Computed values

r2SCAN+D3(BJ) gives a Cl_Se center (site 2 of 4) in 6R-tantalum diselenide (space group R3m, #160) (site fraction 1/16) a substitution energy E_sub of -0.85 eV.
rVV10 gives Mo4S2Te3Se3 (space group Pm) an electron band mass of 0.65 m₀.